Calculations on a neutral Cr-site vacancy (V_Cr) in CrN (I4/mmm) (32-atom simulation cell) with DFT (PBEsol) yield a mean outward shift of the defect site's first shell of neighbours of 0.052 Å and a largest shift of a host atom of 0.105 Å.
Calculations on a neutral Zn vacancy (site 4 of 4) in MgZn2O3 (P3m1) (36-atom cell) with r2SCAN meta-GGA yield a mean outward shift of the defect site's first shell of neighbours of 0.235 Å and a largest shift of a host atom of 0.245 Å.
Calculations on a neutral Ti-site vacancy (V_Ti) in Ba2TiO4 (I4/mmm) (35-atom simulation cell) with DFT (PBE) yield a mean outward shift of the defect site's first shell of neighbours of 0.266 Å and a largest shift of a host atom of 0.456 Å.
Calculations on a neutral Pt vacancy in pyrite-type PtP2 (Pa-3) (24-atom cell) with DFT (PBEsol) yield a mean outward shift of the defect site's first shell of neighbours of -0.093 Å and a largest shift of a host atom of 0.098 Å.
Calculations on a neutral O-site vacancy (V_O) (next to 6 Mg) in Mg6CdFeO8 (P4/mmm) (32-atom simulation cell) with DFT (PBE) yield a mean outward shift of the defect site's first shell of neighbours of 0.035 Å and a largest shift of a host atom of 0.039 Å.
With DFT (PBEsol), we obtain for a neutral Sn-site vacancy (V_Sn) in Sn2SeTe (R-3m) (28-atom simulation cell) a mean outward shift of the defect site's first shell of neighbours of 0.024 Å and a largest shift of a host atom of 0.159 Å.
Calculations on neutral Pb on the Te site (Pb_Te) in PbCdSeTe (R3m) (28-atom simulation cell) with r2SCAN meta-GGA yield a mean outward shift of the defect site's first shell of neighbours of 0.025 Å and a largest shift of a host atom of 0.125 Å.
With DFT (PBEsol), we obtain for neutral Sb on the Ga site (Sb_Ga) in In2Ga2P3Sb (Cmm2) (32-atom simulation cell) a mean outward shift of the defect site's first shell of neighbours of 0.201 Å and a largest shift of a host atom of 0.380 Å.
With DFT (PBEsol), we obtain for a neutral S-site vacancy (V_S) (site 1 of 8) in CdHgZn6S8 (P3m1) (48-atom simulation cell) a mean outward shift of the defect site's first shell of neighbours of -0.375 Å and a largest shift of a host atom of 0.533 Å.
With DFT (PBE), we obtain for a neutral Ga vacancy in A15 Nb3Ga (Pm-3n) (32-atom cell) a mean outward shift of the defect site's first shell of neighbours of 0.003 Å and a largest shift of a host atom of 0.015 Å.
With DFT (PBE), we obtain for a neutral F-site vacancy (V_F) (3-fold site) in MgF2 (Imma) (24-atom simulation cell) a mean outward shift of the defect site's first shell of neighbours of 0.026 Å and a largest shift of a host atom of 0.088 Å.
Calculations on a neutral P-site vacancy (V_P) in NbPS (Immm) (30-atom simulation cell) with DFT (PBEsol) yield a mean outward shift of the defect site's first shell of neighbours of -0.012 Å and a largest shift of a host atom of 0.222 Å.